Calculated properties

rev-vdW-DF2 gives Mo(NH2)(PF3)* on the Mo/N-terminated β-Mo2N(001) surface (remark: some starts fell apart, so it may be short-lived) a longest N–H bond in the adsorbed species of 1.03 Å.